Simulation summary

Within HISS, the (101) facet of Ru2 Y3 Zn1 [#123] (12.9 Å thick film) is found to have a WF of 3.35 eV.
Within DFT-LDA, the (100) facet of Al2 O1 Y4 [#139] (11.4 Å thick film) is found to have a WF of 3.19 eV.
Within HSE, the (001) surface of CaMgAuAl [C2/m] (7.6 Å film) is found to have a WF of 3.23 eV.
The (001) surface of Hf4TaN4 [I4/m] (4.5 Å film) was studied in WC, where its WF equals 2.41 eV.
Within GGA-PBEsol, the (100) surface of SrPdAgAs2 [P4/nmm] (6.6 Å film) is found to have a WF of 4.19 eV.
Within DFT-LDA, the (110) facet of Ti1 Zn1 Zr4 [#123] (8.7 Å thick film) is found to have a WF of 3.44 eV.
The (11-20) facet of Rh2 Sn3 [#194] (4.2 Å thick film) was studied in HSE12s, where its WF equals 4.50 eV.
The (100) facet of Mo2 Ta3 W1 [#65] (9.2 Å thick film) was studied in r²SCAN, where its WF equals 4.78 eV.
Within GGA-PBEsol, the (110) facet of Au4 Ta1 [#139] (6.2 Å thick film) is found to have a WF of 4.88 eV.
Within r2SCAN+SOC, the (11-20) surface of CaYPt4Sn2 [P-6m2] (11.3 Å film) is found to have a WF of 3.99 eV.
The (101) surface of PtSi [I4/mcm] (8.0 Å film) was studied in DFT-LDA, where its WF equals 4.94 eV. In experiments on PtSi (Pnma), the work function is 4.97 eV.
The (001) facet of Hg1 Pd1 [#198] (7.8 Å thick film) was studied in HSE, where its WF equals 4.46 eV.
Within DFT-LDA, the (010) surface of Hf3ZrC2N2 [C2/m] (8.1 Å film) is found to have a WF of 3.16 eV.
The (10-10) facet of Au1 Ca3 Ge2 Sn3 [#189] (19.6 Å thick film) was studied in GGA-PBEsol, where its WF equals 3.10 eV.
Within MVS, the (110) facet of Al5 Mg1 Sc4 [#123] (8.9 Å thick film) is found to have a WF of 3.75 eV.
The (001) facet of Ca4 Ir1 Zn1 [#15] (5.5 Å thick film) was studied in GGA-PBEsol, where its WF equals 2.73 eV.